tetragonal AlZn2Ag9 [P4/mmm], neutral antisite Zn on the Ag sublattice (ZnAg) (site 2 of 4), 24-atom supercell, referenced to the pure elements / DFT (PBEsol) (remark: doubtful) / defect formation energy: 0.1 eV